DFT results

r2SCAN meta-GGA run on orthorhombic SnCaO₃ [Pnma] finished: splitting of the top two valence bands = 0.00 eV